Simulation summary

compound, symmetry, system, method, magnetic-ion contribution to the states at the poorer edge of that gap [%]
Fe3O5, P21/c, "double counting: following, bands: pbesol, kelvin: 600", PBEsol+DMFT at 600 K, 15
AgCoF5, C2/c, "double counting: following, bands: pbesol, kelvin: 600", PBEsol+DMFT at 600 K, 17
monoclinic Fe7O11, C2/c, "double counting: following, bands: pbesol, kelvin: 600", PBEsol+DMFT at 600 K, 10
monoclinic NiKO2, C2/m, "double counting: following, kelvin: 600", PBEsol+DMFT at 600 K, 49
Na2MgMoO4, Pmn21, "double counting: following, bands: pbesol, kelvin: 600", PBEsol+DMFT at 600 K, 77